{"compound": "WVS3Se", "space_group": "#156", "method": "r2SCAN+D3(BJ)", "density of states within about 0.2 eV of the Fermi level [states/eV per atom]": 0.215, "spin polarisation near the Fermi level [%]": -68.18, "largest spin moment on one atom [μB]": 0.939}